Within LDA, Hg3MgS4 in P-43m is found to have a computed band gap of 0.23 eV. Within PBEsol, strontium triarsenide (SrAs₃) in C2/m (remark: doubtful: the gap is so narrow that the bands may be crossed or inverted) is found to have a computed band gap of 0.04 eV.